DFT results

compound	system	functional	remark	result
unsupported 5-cation-layer Hf0.5Zr0.5O2 (111) slab cleaved from the monoclinic P21/c phase	Hf and Zr in alternate planes, with 2 × (O replaced by NH) on each face per 49 Å² cell	r²SCAN+rVV10	not checked against measurements; sensitive to the arrangement of H; the k-mesh can miss a band edge	ionisation energy (mean of both faces) 6.07 eV; electron affinity (mean of both faces) 1.93 eV; calculated band gap (counting any surface states) 4.2 eV
freestanding ZrO2 membrane with (100) faces and 8 cation layers, derived from the tetragonal P42/nmc polymorph	indexed on a 3.6 × 3.6 × 5.2 Å cell, with 3 × (O replaced by 2 F) on each face per 37 Å² cell	r²SCAN+rVV10	the same calculation in HSE06 missed its lab check; it may have no barrier to the lower form; only metastable; the k-mesh can miss a band edge	ionisation energy (from the bulk band edge, face with the higher vacuum level) 9.96 eV; ionisation energy (from the bulk band edge, face with the lower vacuum level) 9.84 eV
self-supporting (010)-cut sheet of orthorhombic HfO2 (polar space group Pmn2_1, No. 31) made up of 4 layers of cations	indexed on a 3.4 × 5.1 × 3.8 Å cell, bare	HSE06 on r²SCAN+rVV10 geometries	this method missed its lab check; the k-mesh can miss a band edge	ionisation energy (from the bulk band edge, mean of both faces) 9.19 eV